Computed values

formula, case, method, remark, result
otherwise clean GaAs(111)A-2×2, "reaction C2H5* + H* → C2H6(g) (recombinative desorption) at two bonded surface atoms (Ga-C2H5 and As-H), 1.66 nm² cell", RPBE//r2SCAN+rVV10, not checked against measurements, "reaction energy ΔE_r to the isolated products -1.02 eV; ΔE_r to the adsorbed product state, prior to desorption -0.87 eV; energy needed to release the adsorbed product into the gas phase -0.14 eV"
Ge(110) with one H on each top Ge atom, "etch step (*Ge)GeH3 + H(g) → *Ge• + GeH4(g) (H• breaking the last Ge-Ge back bond; once the site has reacted with 2 H2), 1.36 nm² cell", r2SCAN+rVV10, not checked against measurements, "ΔE (separated reactants → separated products) -1.87 eV; ΔE_rxn (separated reactants → adsorbed products, before desorption) -2.12 eV; energy of the desorbed gaseous product relative to its adsorbed state 0.25 eV"
scission of Zr(CH3)I3* into ZrI3* and CH3* on Al-terminated ZrAl3 (110) in the D0₂₃ (ZrAl3-type) structure, -, RPBE//rev-vdW-DF2, this method puts whole depositions too far uphill, "surface reaction energy ΔE, each adsorbate in its own cell 0.03 eV"
the reaction SiHOCH(CH3)2* → SiOCH(CH3)2* + H* on Si/Ti-terminated Ti5Si3(0001), -, RPBE//rev-vdW-DF2, not checked against measurements; the program warned about an electronic state, "surface reaction energy ΔE, each adsorbate in its own cell -0.52 eV"